Computed values

Fe2Cu4K2S5 in I4/mmm; GGA-PBEsol; net magnetic moment μ 0.00 μB per atom
BeBaO2 in Cmce; r²SCAN; net magnetic moment μ 0.00 μB per atom
In4Cs4Si4O15 in P1; r²SCANh; net magnetic moment μ 0.00 μB per atom
Sn5Ge4 in I-4m2; r²SCAN; net magnetic moment μ 0.00 μB per atom
SnSb2Se3S in Pnma; r²SCAN+rVV10; net magnetic moment μ 0.00 μB per atom
Cu4NiP2 in Ibam; r²SCAN+rVV10; net magnetic moment μ 0.00 μB per atom
Mn2NiPtSi2 in Pmc21; r²SCAN; net magnetic moment μ 1.06 μB per atom
MnLiTe2 in P-31m; r²SCAN; net magnetic moment μ 1.01 μB per atom
CoSnF7 in Pnna; r²SCAN+U+rVV10; net magnetic moment μ 0.00 μB per atom
LiBe4N3 in Cmcm; r²SCAN; net magnetic moment μ 0.00 μB per atom
SnZnS in P3; r²SCAN+rVV10; net magnetic moment μ 0.00 μB per atom
VTiTbN4 in Cmc21; r²SCAN (remark: 4f moments left out); net magnetic moment μ 0.00 μB per atom
Sc2Cd2O5 in Cm; r²SCAN; net magnetic moment μ 0.00 μB per atom
U2TiC2 in P2/c; r²SCAN (remark: the magnetic order is undecided); net magnetic moment μ 0.00 μB per atom
ZnAg3O2 in P-3m1; r²SCAN (remark: the magnetic order is undecided); net magnetic moment μ 0.04 μB per atom
Tm2Ge2O7 in Fd-3m; r²SCAN (remark: 4f moments left out); net magnetic moment μ 0.00 μB per atom
Sc2GeSe5 in C2/m; r²SCAN+rVV10; net magnetic moment μ 0.00 μB per atom
Cu5O10P2 in P-1; HSE06; net magnetic moment μ 0.00 μB per atom
Co2TaAs3 in Cmcm; r²SCAN+rVV10; net magnetic moment μ 0.33 μB per atom
SrTi3O4 in Cmcm; r²SCAN+U; net magnetic moment μ 0.00 μB per atom
YMnO2(BO3) in P3c1; r²SCAN+U (remark: the magnetic order is undecided); net magnetic moment μ 0.38 μB per atom
Ni5ZrO4(BO3)2 in Pmc21; HSE06 (remark: the magnetic order is undecided); net magnetic moment μ 0.11 μB per atom
Ti3CTe in Pnma; r²SCAN+rVV10; net magnetic moment μ 0.00 μB per atom
Ba5C2F2 in Cm; r²SCAN (remark: the magnetic order is undecided); net magnetic moment μ 0.03 μB per atom
NiAs-type CoSe in P63/mmc; r²SCAN+rVV10 (remark: the magnetic order is undecided); net magnetic moment μ 0.69 μB per atom
GaZn2SbN4 in P21/c; r²SCAN+rVV10; net magnetic moment μ 0.00 μB per atom
CrCoF7 in C2/m; r²SCAN+U+rVV10; net magnetic moment μ 0.00 μB per atom
Sc2S3 in C2/c; r²SCAN+rVV10; net magnetic moment μ 0.00 μB per atom
WGe2 in Pnma; r²SCAN; net magnetic moment μ 0.00 μB per atom
Ni3Ti2ZrAs in Cmcm; r²SCAN; net magnetic moment μ 0.00 μB per atom
Mo3S7 in Cm; r²SCAN+rVV10; net magnetic moment μ 0.00 μB per atom
MnF3 in R-3; r²SCAN+U; net magnetic moment μ 1.00 μB per atom